DFT results

Crystal & Space group & System & Functional & Remark & Result \\
\hline
potassium copper telluride KCuTe & P-6m2 & (11-20) surface, t_film = 6.6 Å & SevenNet-l3i5 (machine-learned potential) & - & surface energy 0.33 J/m² \\
Hg2 Mg1 S1 Se2 & Cmc21 & In_Hg center, sublattice concentration 1/12 & MACE-MPA-0+D3(BJ) (machine-learned potential) & - & substitution energy -0.71 eV \\
Zr2InSn & P4/mmm & Tl substituting for In, 1 in 8 & r²SCAN & - & density of states within about 0.4 eV of the Fermi level 0.503 states/eV per atom \\
Ta12Ir3Rh & Fm-3 & - & OFR2 & doubtful: it includes the strain energy of another functional's geometry & energy of mixing from Ta3Ir and Ta3Rh in the Pm-3n structure 0.188 meV/atom \\
intermetallic Pt5Cu3 & P1 & Co_Pt center (site 4 of 5), sublattice concentration 1/15 & PBEsol & - & density of states within about 0.4 eV of the Fermi level 0.911 states/eV per atom; spin polarisation near the Fermi level -11.55 %; net spin moment of the cell 2.699 μB; largest spin moment on one atom 1.881 μB \\
intermetallic Y3Tl & R-3m & Sn_Tl center, doped at 1 in 9, biaxially strained by +0.75% in the (111) plane & SOGGA & - & substitution energy -1.01 eV \\
Pd2PtGe2 & Cmc21 & - & SevenNet-l3i5 (machine-learned potential) & - & volume 16.2 Å³ per atom \\
LaY5Ta2O14 & P1 & close pair & HSE06 & - & theoretical widest gap near the Fermi level 5.219 eV; theoretical gap between filled and empty levels 5.219 eV \\
sodium indium oxide Na5InO4 & Pmmn & (010) surface, t_film = 7.6 Å & HSE06 & - & surface energy 0.72 J/m² \\
BaAg2VS4 & I222 & neutral V vacancy, 32-atom cell & PBEsol+DMFT & - & largest lasting moment of a d shell in the paramagnet 1.033 μB; largest instantaneous moment of a d shell 1.937 μB \\
intermetallic Zr3Ag5 & P4/mmm & (110) surface, t_film = 4.7 Å & r²SCAN & - & density of states within about 0.2 eV of the Fermi level 0.701 states/eV per atom \\
As8 Au4 Ba1 Sr5 Zn4 & C2/m & - & PET-MAD-S 1.6+D3(BJ) (machine-learned potential) & - & volume 23.9 Å³ per atom \\